Calculated properties

We ran r2SCAN meta-GGA on an O atom (bonded to 2 In and 1 Ga; to 2 In, 1 Ga and 1 Zn without the defect; 2.74 Å from the defect) at an O vacancy holding one H (charge +1; as H on metal; the missing O was bonded to 2 In and 2 Zn; nearest metals Zn at 1.9 Å, In at 2.0 Å, In at 2.4 Å, Zn at 2.5 Å and Zn at 3.8 Å) in amorphous InGaZnO4 (remark: not checked against measurements; a learned potential made the glass; without the cell's charged background, about 0.2 eV higher per unit of positive charge; with the core hole its sign may differ) and found that its initial-state oxygen 1s core-electron binding energy minus its mean value in the film without defects is 0.19 eV and its defect-induced initial-state shift in the O 1s binding energy of the same atom is 0.17 eV.